First-principles data

According to DFT-r2SCAN, the (123) surface of Ca3Ga11 (Immm) has a surface energy per unit area of 0.54 J/m2.

According to DFT-r2SCAN, the (01-15) facet of B13C2 (R-3m) has a surface energy per unit area of 2.75 J/m2.

At the r2SCAN+rVV10 level, the (112) facet of ScInS3 (I4_1/amd) shows a surface energy per unit area of 0.62 J/m2.

At the DFT-r2SCAN level, the (021) surface of LaMoO4 (C2/c) shows a surface energy per unit area of 0.85 J/m2.

According to DFT-r2SCAN, the (310) facet of La3As4 (I-43d) (remark: perhaps lowered by a distortion) has a surface energy per unit area of 0.44 J/m2.

According to DFT-r2SCAN, the (111) facet of Ir5ZnGa4 (P4/mmm) has a surface energy per unit area of 1.76 J/m2.

At the DFT (LDA) level, the (10-10) facet of ordered Hf0.5Zr0.5 (P-6m2) shows a surface energy per unit area of 1.98 J/m2.

According to DFT-r2SCAN, the (010) facet of RbAgS3 (C2/c) has a surface energy per unit area of 0.10 J/m2.

At the DFT-r2SCAN level, the (331) surface of HfPtZn2 (Fm-3m) (remark: perhaps lowered by a distortion) shows a surface energy per unit area of 1.34 J/m2.

According to DFT-PBEsol, the (110) surface of Ta2VO6 (P42/mnm) has a surface energy per unit area of 0.99 J/m2.

At the DFT-r2SCAN level, the (101) surface of CuBe2GaTe4 (I-42m) shows a surface energy per unit area of 0.51 J/m2.

At the DFT-r2SCAN level, the (10-10) surface of Zr10In3Sb3 (P-62m) shows a surface energy per unit area of 1.49 J/m2.

According to DFT-r2SCAN, the (01-12) facet of NaAu31S16 (R-3m) (remark: may be polar) has a surface energy per unit area of 0.73 J/m2.

According to DFT-r2SCAN, the (101) surface of SrNi4Zn8 (I4/mmm) (no spin) has a surface energy per unit area of 1.25 J/m2.

According to r2SCAN+rVV10, the (11-22) facet of Zr3Ti2Ga3 (P6_3/mcm) has a surface energy per unit area of 2.10 J/m2.

At the DFT-r2SCAN level, the (10-12) surface of Hf2Fe3Si (P63/mmc) shows a surface energy per unit area of 2.63 J/m2.

At the DFT-r2SCAN level, the (10-17) facet of Y4HfN4 (R-3m) shows a surface energy per unit area of 1.19 J/m2.

According to DFT-r2SCAN, the (121) surface of TmAu4 (I4/m) has a surface energy per unit area of 1.12 J/m2.

At the DFT-r2SCAN level, the (010) facet of NiPd2Te2 (Ibam) (nonmagnetic calculation) shows a surface energy per unit area of 0.19 J/m2.

According to DFT-r2SCAN, the (001) facet of Cu2HgSiTe3Se (Cm) (remark: may be polar) has a surface energy per unit area of 0.69 J/m2.

At the DFT-r2SCAN level, the (210) facet of NiRhBe2 (Fm-3m) (nonmagnetic calculation) shows a surface energy per unit area of 2.82 J/m2.

At the r2SCAN+rVV10 level, the (01-15) facet of Er4Sb3Se (R-3m) shows a surface energy per unit area of 0.92 J/m2.

At the r2SCAN+rVV10 level, the (201) surface of Sc2HfS4 (Cmmm) shows a surface energy per unit area of 0.74 J/m2.

At the r2SCAN+rVV10 level, the (100) surface of K2TiO3 (Cmcm) shows a surface energy per unit area of 0.67 J/m2.